Mg₆RhAg₂ [P3̄m1], neutral antisite Rh on the Ag sublattice, 36-atom supercell / HSE06 / density of states within about 0.4 eV of the Fermi level 0.317 states/eV per atom